Q: What does harmonic transition-state theory on rev-vdW-DF2 give for the reaction AlH(N(CH3)2)* → AlH* + N(CH3)2* on Mo(110) (remark: this method missed its lab check on barriers; the barrier may be far too high, as the path may not begin at the reactant's lowest pose)?
A: The log10 of the backward rate constant in site⁻¹ s⁻¹ at 300 °C and unit coverages is 7.1.

Task: estimate the harmonic transition-state theory on RPBE//rev-vdW-DF2 result for the reaction of adsorbed Al(CH₃)₃ with adsorbed Ti(CH₃)Cl₃ to give adsorbed Al(CH₃)₃Cl and adsorbed Ti(CH₃)Cl₂ on Al-terminated γ-TiAl(110) (remark: may include the slab's own magnetism; close to its periodic image, so may depend on the cell's size; only an estimate, as no saddle converged; further bonds break past the saddle).
Answer: log10 of the backward rate constant in site⁻¹ s⁻¹ at 300 °C and unit coverages -1.1

Task: estimate the harmonic transition-state theory on optB88-vdW//rev-vdW-DF2 result for adsorbed NH₃ + adsorbed I → adsorbed NH₂ + adsorbed HI on Si-terminated tetragonal MoSi₂(112) (remark: the same calculation in rev-vdW-DF2 missed its lab check on barriers).
Answer: log10 of the backward rate constant in site⁻¹ s⁻¹ at 300 °C and unit coverages 12.2

Task: estimate the harmonic transition-state theory on optB88-vdW//rev-vdW-DF2 result for the loss of iodine from SiI₃N(C(CH₃)(NCH₃))(CH₃)* to yield SiI₂N(C(CH₃)(NCH₃))(CH₃)* and I* on the Si-terminated (011) facet of IrSi (Miller indices for a unit cell with b < a < c) (remark: the same calculation in rev-vdW-DF2 missed its lab check on barriers).
Answer: log10 of the backward rate constant in site⁻¹ s⁻¹ at 300 °C and unit coverages -8.6 and log10 of the probability of reaction per surface impingement from the gas at 300 °C 0.0

Task: estimate the harmonic transition-state theory on r2SCAN+rVV10//rev-vdW-DF2 result for the splitting of surface-bound SiH₂Cl₂ into surface-bound SiH₂Cl and Cl on the Co/Si-terminated (100) face of CoSi already carrying 20.5 adsorbed cobalt atoms per square nanometer (simulation cell of 1.17 nm² in the surface plane) (remark: the same calculation in rev-vdW-DF2 missed its lab check on clean surfaces' barriers; the energy of spin polarization is rev-vdW-DF2's; an adsorbed state may be short-lived; the saddle is mainly another motion than the bond's breaking; the slab's lower magnetic state isn't used; further bonds break past the saddle).
Answer: log10 of the backward rate constant in site⁻¹ s⁻¹ at 300 °C and unit coverages -14.2

Q: What does harmonic transition-state theory on RPBE//rev-vdW-DF2 give for loss of one H atom from adsorbed SiH₃CH₃ to the surface, forming SiH₂CH₃* and H*, on Si-terminated CoSi₂(111)?
A: The log10 of the backward rate constant in site⁻¹ s⁻¹ at 300 °C and unit coverages is 2.2 and the log10 of the probability of reaction per surface impingement from the gas at 300 °C is -8.8.

Task: estimate the harmonic transition-state theory on r2SCAN+rVV10//rev-vdW-DF2 result for CH₂CHCHCH₂_ads → CH₂CHCHCH_ads + H_ads on silicon-terminated TiSi₂(111) with the C54 structure (remark: the same calculation in rev-vdW-DF2 missed its lab check on barriers; the surface itself rearranges).
Answer: log10 of the backward rate constant in site⁻¹ s⁻¹ at 300 °C and unit coverages 4.6

Q: What does harmonic transition-state theory on r2SCAN+rVV10//rev-vdW-DF2 give for the dissociation of adsorbed CH₂ into adsorbed CH and H on I-precovered Ir(111) (5.8 I atoms per nm²) (simulation cell of 1.03 nm² in the surface plane) (remark: the same calculation in rev-vdW-DF2 missed its lab check on clean surfaces' barriers; the saddle is mainly another motion than the bond's breaking)?
A: The log10 of the backward rate constant in site⁻¹ s⁻¹ at 300 °C and unit coverages is 4.9.

Q: What does harmonic transition-state theory on r2SCAN+rVV10//rev-vdW-DF2 give for the reaction CHCHCHCHC* → CHCHCH* + CHC* on Si-terminated PtSi(011) (axes b < a < c) (remark: the same calculation in rev-vdW-DF2 missed its lab check on barriers)?
A: The log10 of the backward rate constant in site⁻¹ s⁻¹ at 300 °C and unit coverages is 0.9.

Q: What does harmonic transition-state theory on rev-vdW-DF2 give for the elementary step Al(CH₃CH(CH₂)CH₃)2I* → Al(CH₃CH(CH₂)CH₃)2* + I* over the Al–Sc-terminated (111) surface of Al₃Sc (remark: this method missed its lab check on barriers)?
A: The log10 of the backward rate constant in site⁻¹ s⁻¹ at 300 °C and unit coverages is 9.9 and the log10 of the probability of reaction per surface impingement from the gas at 300 °C is 0.0.

Q: What does harmonic transition-state theory on optB88-vdW//rev-vdW-DF2 give for the reaction Al(CH3CH(CH2)CH3)2(CH3O)* → Al(CH3CH(CH2)CH3)2* + CH3O* on Al-terminated Al3Ta(110) (remark: the same calculation in rev-vdW-DF2 missed its lab check on barriers)?
A: The log10 of the backward rate constant in site⁻¹ s⁻¹ at 300 °C and unit coverages is 9.8 and the log10 of the probability of reaction per surface impingement from the gas at 300 °C is 0.0.

Task: estimate the harmonic transition-state theory on r2SCAN+rVV10//rev-vdW-DF2 result for *SiHOH → *SiOH + *H over Ru(101̄1) (remark: the same calculation in rev-vdW-DF2 missed its lab check on barriers).
Answer: log10 of the backward rate constant in site⁻¹ s⁻¹ at 300 °C and unit coverages 4.6